DFT results

the reaction C2H6* → C2H5* + H* on Mo(110)
functional: RPBE//rev-vdW-DF2
TS energy vs. gas-phase reactant: 1.13 eV

reaction Rh(cod)(Cp)* → Rh(Cp)* + cod* on Rh(111) precovered with 5.1 O per nm², 1.57 nm² cell, cod: 1,5-cyclooctadiene
functional: r2SCAN+rVV10//rev-vdW-DF2
remark: the same calculation in rev-vdW-DF2 missed its lab check on clean surfaces' barriers; any barrier to entering the layer is left out; DFT didn't follow the whole path; the slab's lower magnetic state isn't used
TS energy vs. gas-phase reactant: -0.15 eV

reaction cyclo[CH(CH(CH3)2)CH2CH2CH(CH3)CH2CH2]* → cyclo[C(CH(CH3)2)CH2CH2CH(CH3)CH2CH2]* + H* on Ru(0001)
functional: RPBE//rev-vdW-DF2
TS energy vs. gas-phase reactant: 2.05 eV